First-principles data

HF-mediated Si–O bond hydrolysis in Si(OSiH3)F2–OSiH3 (SiO2 cluster model) in water, 3 further explicit waters, etchant at 1 mol/L, associative path | LC-ωPBE-D3(BJ)/SMD//B3LYP-D4 (remark: this method missed its lab check; in ωB97M-V/SMD it lies below a neighboring minimum, so is no barrier from that side) | Gibbs free energy of TS3 (H transfer) relative to the separated reactants at 25 °C 57.6 kJ/mol
gas-phase dissociative attachment (e + AlF3(CO) → CO + AlF3⁻) | PBE0-D3(BJ)//ωB97X-D3(BJ) (remark: not checked against measurements) | thermodynamic energy threshold E_thr at 0 K -0.42 eV
polar Pca2₁ phase of ZrO2 with 12.5 cat.% Dy and compensating vacancies on 3.12% of O sites, stress-free, one quasi-random Zr28Dy4O62 cell | LDA (remark: a more distorted form of the stress-free polar phase is lower) | tr(ε^S)/3 (static, relative) 28.0 | κ along the long axis a (static, fixed strain) 20.6 | ε_22^S (static) 25.8 | static relative permittivity ε_r along the polar c-axis at constant strain 37.4
SrNi2Ge [P63/mmc] | GGA-PBEsol (remark: not checked against measurements) | square of the intraband plasma energy along the a axis 41.6 eV² | c-axis Drude plasma energy squared 3.13 eV²
InGaZnO4 [P2/m], substitutional Tc on the Ga site, with its cations ordered, net spin 2 μB at charge +2 and 3 μB at charge +1 | HISS (remark: a lower electronic state was found; such values missed their lab check) | emission bandwidth at 0 K for hole capture by a center of charge +1 0.56 eV
symmetric (310)[001] tilt GB (Σ = 5) in L1_2-phase Al3Sc decorated with H interstitials, 0.95 solute atoms per nm² | r²SCAN | d_min(H-Al) 1.88 Å | d_min(H-Sc) 2.03 Å | additional expansion perpendicular to the boundary plane vs. the clean boundary 0.02 Å
a-InGaZnO (In:Ga:Zn = 1:3:6), O atom (bonded to 4 Zn; 3.72 Å from the defect) at interstitial H (charge -1; as a hydroxyl; nearest metals Zn at 2.4 Å, Zn at 2.4 Å, In at 2.6 Å, Zn at 2.7 Å and Zn at 2.7 Å) | LAK on r²SCAN geometries (remark: such values missed their lab check; a learned potential made the glass; metals trap two of the electrons, and in HSE06 such forms are almost never as stable as charge +1) | electric quadrupole coupling constant C_Q of the O-17 nucleus 2.64 MHz
H-transfer step from adsorbed CH3CHC(O)CHC to the Ru(0001) surface, CH3CHC(O)CHC* → CH3CC(O)CHC* + H* | RPBE//rev-vdW-DF2 | E_TS − E_IS, with the adsorbed reactant as initial state 0.79 eV
4H-SiC, substitutional P on the Si site neighboring interstitial N, 4H polytype, charge +1, spin 1/2, on the quasi-cubic site of Si, about C1 symmetry, nucleus: N with 1 C at 1.36 Å and 2 Si at 1.70 to 1.72 Å, part of the defect, 1.36 Å from the atom with the most spin | r²SCAN on HSE06 geometries | e²Qq/h (¹⁴N) -3.51 MHz | ∫(ρ↑ − ρ↓) dV over the atom's Voronoi cell 0.074 electrons
Pca2_1 HfO2 (111) slab in vacuum (5 cation layers), polar axis c, with 2 H2O taken up on each face and 1 × (H⁺ taken off on the positive face and H⁺ added on the negative face) per 45 Å² cell | one-shot HSE06 on r²SCAN+rVV10 orbitals and geometries (remark: not checked against measurements) | specific surface energy (mean of both faces, relative to the crystal and free H2O at 0 K) 0.37 J/m² | excess energy over the bulk monoclinic (P21/c) polymorph and free H2O molecules at 0 K 175.7 meV per cation | energy of the parent bulk crystal relative to the bulk monoclinic (P21/c) phase 71.9 meV per cation | reaction energy ΔE_rxn for H2O uptake (per cell, bare-film reference, negative if downhill) -5.530 eV
GaAs, substitutional Pt on the Ga site, net spin 0 μB at charge -1 and 1 μB at charge -2 | HSE (remark: the spin is unsure; a lower electronic state was found; other motions may carry the capture; the carrier changes its orbital on the way; such barriers missed their lab check, and real ones can be far lower) | nonradiative hole capture barrier in the Marcus approximation, charge state -2 before capture 1.08 eV
Si, interstitial Ta, net spin 2 μB at charge +1 and 1 μB at charge 0 | HSE (remark: the spin is unsure; such values missed their lab check) | photoluminescence linewidth at 0 K for recombination of a conduction-band electron with the defect in charge state +1 0.10 eV | emission bandwidth at 0 K for hole capture by a center of charge 0 0.10 eV